Simulation summary

gas-phase reaction Mo(CO)5(NMe3) → Mo(CO)4(NMe3) + CO by a collision-limit estimate on PBE0-D3(BJ) (remark: not checked against measurements) -> log10 of an upper bound on the high-pressure rate constant in s⁻¹ (200 °C) 1.1
α-cristobalite SiO2(101) with 4.9 single silanols per nm², band of the O-H stretch of OH bonded to Si (one mode per cell) at the reacting site after the step Si-O-H* + HfCl4 → Si-O-HfCl3* + HCl (earlier: SiCl4 binds at O-H and loses Cl as HCl, then H2O replaces the grafted group's Cl with OH, releasing HCl (three times)), 1.6 nm² cell by rev-vdW-DF2 (remark: the product may have lower forms) -> mean length of the stretching bonds 0.969 Å
CdTe:Li (F-43m, N_Li = 4.5×10²⁰ cm⁻³, 3.12% of Cd sites), periodically repeated neutral impurity, at the pure host's r2SCAN+rVV10 lattice constants, SOC not included by LAK on r2SCAN geometries (remark: not checked against measurements) -> Fermi level below the valence band edge 0.121 eV, Fermi level below the conduction band edge 1.588 eV
vapor-phase ligand metathesis of TaHI₄ with BH₃ giving TaH₂I₃ and BH₂I by collision-limit rate theory on r2SCAN-D4//ωB97X-D3(BJ) (remark: not checked against measurements; no saddle was found, and the real rate may be far lower; the pair may be trapped as a complex) -> log10 of an upper bound on the rate constant in cm³ molecule⁻¹ s⁻¹ (100 °C, high-pressure limit) -16.2, log10 of an upper bound on the rate constant in cm³ molecule⁻¹ s⁻¹ (200 °C, high-pressure limit) -14.5, log10 of an upper bound on the rate constant in cm³ molecule⁻¹ s⁻¹ (300 °C, high-pressure limit) -13.3, log10 of an upper bound on the rate constant in cm³ molecule⁻¹ s⁻¹ (400 °C, high-pressure limit) -12.4
amorphous 3:2:1 indium-gallium-zinc oxide, O atom (neighbours Ga at 1.85 Å (which has 5 O), In at 2.16 Å (6 O), In at 2.23 Å (6 O)), sample 3, generated by quenching, no defect introduced, smeared by 1 eV, energy axis anchored to the peak position measured for ZnO by LAK with a full core hole on r2SCAN geometries (remark: such values missed their lab check; a learned potential made the glass) -> onset of the O K-edge absorption (where the cross-section reaches 0.25 Mb) 531.51 eV, centroid of the O K-edge absorption (over 528 to 548 eV) 538.33 eV, peak energy of the O K-edge absorption (1st of 5 peaks) 532.7 eV, peak energy of the O K-edge absorption (2nd of 5 peaks) 534.7 eV, peak energy of the O K-edge absorption (3rd of 5 peaks) 536.4 eV, peak energy of the O K-edge absorption (4th of 5 peaks) 539.7 eV
clean α-Al₂O₃(0001) slab, surface Al atom (bonded to 3 O, and to N of the adsorbate; 0.3 Å above the adsorbate-free surface's top heavy atom) beside intact adsorbed HNEtMe, adsorbed at an areal density of 0.73/nm² by PBEsol ΔSCF on r2SCAN+rVV10 geometries -> core-level Al 2p3/2 binding-energy shift (relative to the substrate's own line) -0.36 eV
diffusion of H within the plane of the Σ3 (111)/[11̄0] symmetric tilt GB of FCC Al by PBEsol (remark: the same calculation in r2SCAN missed its lab check) -> segregation energy from its most stable site in bulk Al (negative if bound) -0.05 eV
amorphous Al₂O₃ on an amorphous SiO₂ substrate, Si atom (bonded to 1 H at 1.47 Å and 3 O at 1.62 to 1.63 Å; bonded to the added H; 2.6 Å into the amorphous SiO2 from the interface) at interstitial H (charge -1; 3.8 Å into the amorphous SiO2 from the interface) in a stack by HSE06 (remark: one small model of the interface; atoms move off their sites) -> intrinsic-atomic-orbital (IAO) charge of Si (ground state) 1.58 e
TiN(100) with each replaced N exchanged for 3 Cl, 2.8 per nm², starting from the bare surface, recoil ejection of Cl from the surface, Cl atom 1.02 Å below the topmost atom, with 3 Cl-Ti bonds to the surface, recoil along the outward surface normal, 0.71 nm² cell, 0 K by r2SCAN molecular dynamics (remark: not checked against measurements; the fragment may still share charge with the slab where its flight was stopped; from the kinematics of one elastic head-on hit from behind, so not a sputtering threshold) -> minimum He ion energy to give the threshold recoil 14.0 eV, minimum Ne ion energy to give the threshold recoil 5.50 eV, minimum Ar ion energy to give the threshold recoil 5.11 eV, minimum Kr ion energy to give the threshold recoil 6.09 eV, minimum Xe ion energy to give the threshold recoil 7.60 eV, minimum electron energy to give the threshold recoil 76.5 keV
monoclinic ZrO₂, Mg-Y pair (Mg_Zr–Y_Zr), energetically preferred configuration in each charge state by DD-r2SCAN (remark: the supercell may bias an open shell's anisotropy; not checked against measurements) -> lowest principal value of the elastic dipole (positive if it expands the crystal) (charge 0) 2.1 eV, middle principal value of the elastic dipole (positive if it expands the crystal) (charge 0) 7.0 eV, highest principal value of the elastic dipole (positive if it expands the crystal) (charge 0) 13.6 eV
SiH₃Br(a) → SiH₃(a) + Br(a) on the Mo(110) facet by harmonic transition-state theory on optB88-vdW//rev-vdW-DF2 (remark: the same calculation in rev-vdW-DF2 missed its lab check on barriers; the path may rise further; it probably has a faster way to split; only an estimate, as no saddle converged) -> log10 of the forward rate constant in s⁻¹ (200 °C) 11.3, log10 of the forward rate constant in s⁻¹ (300 °C) 11.5, log10 of the forward rate constant in s⁻¹ (400 °C) 11.6, log10 of the backward rate constant in s⁻¹ (300 °C, per site at unit coverages) 0.8
reaction Ti(N(CH3)2)2Cl2* → Ti(N(CH3)2)2Cl* + Cl* on Al-terminated Al3Ti(110) precovered with 2.9 N(CH3)2 per nm², slab area 1.4 × 10⁻¹⁴ cm² per cell by harmonic transition-state theory on RPBE//rev-vdW-DF2 (remark: the layer rearranges into a higher form than its reference, and a lower one may exist; the barrier may be too high, as the path starts above the reactants' lowest state; the program warned about an electronic state; may be too fast, as any rise to the separated fragments isn't counted; the reactant is unbound in this method, so this means little) -> log10 of the forward rate constant in s⁻¹ (200 °C) 3.5, log10 of the forward rate constant in s⁻¹ (300 °C) 4.9, log10 of the forward rate constant in s⁻¹ (400 °C) 5.9